DFT results

ZnCuBa₂Ge₂ [P6̄m2] by PET-OMAD-S (machine-learned potential) => bulk modulus K 45 GPa
GaRh₂Zr [I4/mmm] by PBEsol => bulk modulus K 201 GPa